Computed values

W3TiS6Se2 (R-3m, no. 166) by LDA => calculated bandgap 0.00 eV
TaS2 (R-3m, no. 166), at 4 GPa by rev-vdW-DF2 => electronic density of states near the Fermi level (within about 0.2 eV) 0.472 states/eV per atom, avg. Fermi velocity v_F 5.536 10⁵ m/s
Ti2Ge2Te7 (C2/m) by PET-OMat-S (machine-learned potential) => VRH shear modulus G 8.93 GPa, VRH Young's modulus 23.50 GPa, Poisson's ratio (Hill) 0.317, polycrystalline longitudinal elastic wave velocity v_l 2.494 km/s, transverse acoustic velocity v_T in polycrystalline form 1.292 km/s, elastic-constant Debye temperature T_D 135.6 K
Fe3Se4 (Fd-3m) by HSE06 (remark: not the ground state) => net spin moment 1.71 μB per atom; vs experimental value: Fe3Se4 (ordered NiAs type, C2/m): saturation moment per atom = 0.0986 μB